Calculated properties

r2SCAN meta-GGA run on La2B3C2 in P2/m, No. 10 finished: local magnetic moment on La = 0.09 μB
r²SCAN+U run on sodium neptunium fluoride Na2NpF8 in I4/mmm, No. 139 finished: local magnetic moment on Np = 0.95 μB
r2SCAN meta-GGA run on Sc6CoAg2 intermetallic in Amm2, No. 38 finished: local magnetic moment on Co = -0.51 μB
r²SCAN+U run on Ag6CuF8 in C2/m finished: local magnetic moment on Cu = 0.78 μB
r²SCAN+rVV10 run on C13H11CuN3O6 in P-1, No. 2 finished: local magnetic moment on Cu = 0.65 μB
r²SCAN+U run on cesium barium plutonium chloride CsBaPuCl6 in P-31c, No. 163 finished: local magnetic moment on Pu = 4.72 μB
r2SCAN meta-GGA run on copper iron chromium sulfide CuFe3Cr8S16 in P-4m2, No. 115 finished: local magnetic moment on Cu = -0.10 μB
r2SCAN meta-GGA run on sodium niobium fluoride Na3NbF7 in Cm, No. 8 finished: local magnetic moment on Nb = 0.51 μB
r²SCAN+U run on potassium zinc uranium chloride KZn2UCl8 in R-3, No. 148 finished: local magnetic moment on U = 2.73 μB
r²SCAN+U+rVV10 run on RbCoIrCl6 in C2 finished: local magnetic moment on Co = 2.67 μB
r²SCAN+U run on nickel tantalum oxide NiTaO4 in P2/c, No. 13 finished: local magnetic moment on Ni = 1.07 μB
r2SCAN meta-GGA run on Fe2CoAl4 intermetallic in I4/mmm, No. 139 finished: local magnetic moment on Fe = 1.87 μB, local magnetic moment on Co = -1.27 μB, local magnetic moment on Al = -0.04 μB
r2SCAN meta-GGA run on CaLaMgAg intermetallic in P4mm, No. 99 finished: local magnetic moment on La = 0.13 μB
r²SCAN+U run on CuFe2O4 in P4122 finished: local magnetic moment on Cu = 0.68 μB
r²SCAN+U run on strontium silver copper fluoride Sr2AgCuF8 in P-1, No. 2 finished: local magnetic moment on Ag = 0.58 μB, local magnetic moment on Cu = -0.79 μB
r²SCAN+rVV10 run on Sc3I7Br in P3m1 finished: local magnetic moment on Sc = 0.23 μB
r²SCAN+U run on zirconium vanadium oxide Zr11VO24 in Pmm2, No. 25 finished: local magnetic moment on V = 0.78 μB
r2SCAN meta-GGA run on NbV2Pd9 in P4/mmm finished: local magnetic moment on V = 1.84 μB
r²SCAN+U+rVV10 run on thallium nickel cobalt chloride TlNiCoCl6 in P312, No. 149 finished: local magnetic moment on Ni = 1.67 μB, local magnetic moment on Cl = 0.04 μB
r2SCAN meta-GGA run on cerium iron germanide CeFeGe3 in I4mm, No. 107 finished: local magnetic moment on Ce = -0.95 μB, local magnetic moment on Fe = 1.44 μB
r2SCAN meta-GGA run on scandium nickel phosphide Sc2Ni8P in Amm2, No. 38 finished: local magnetic moment on Sc = -0.04 μB
r2SCAN meta-GGA run on francium neptunium fluoride Fr3NpF6 in C2/m, No. 12 finished: local magnetic moment on Np = 3.43 μB
r²SCAN+rVV10 run on potassium magnesium plutonium chloride KMgPuCl6 in P-31c, No. 163 finished: local magnetic moment on Pu = 4.71 μB
r2SCAN meta-GGA run on Mg3Co2In7 intermetallic in C2/c, No. 15 finished: local magnetic moment on Co = 0.80 μB